Calculated properties

diamond cubic Si in Fd-3m, Ge on Si's site next to interstitial C, charge +1, spin 1/2, about Cs symmetry, nucleus: Si with 4 Si at 2.34 to 2.36 Å, 3.28 Å from the atom with the most spin, mean of 2 alike / PBEsol on HSE06 geometries (remark: sensitive to the k-mesh; rough, as it's sensitive to the k-mesh; the isotropic part lacks core polarization) / ²⁹Si isotropic hyperfine coupling constant -10.8 MHz / ²⁹Si anisotropic hyperfine parameter b (with A∥ = a + 2b) -3.21 MHz